* tetragonal In₃Rb₂ (I4/mmm), (101) slab, Rb-terminated, with In beneath: r²SCAN workfunction 2.22 eV